formula; case; theory; lattice parameter a [Å]; c-axis length [Å]; mean dopant–neighbour distance over the 4 closest atoms [Å]; per-atom volume change ΔV/V0 [%]
luzonite (Cu3AsS4); germanium replacing arsenic (Ge_As), 1/4 substitution; r2SCAN meta-GGA; 5.254; 10.48; 2.249; -0.232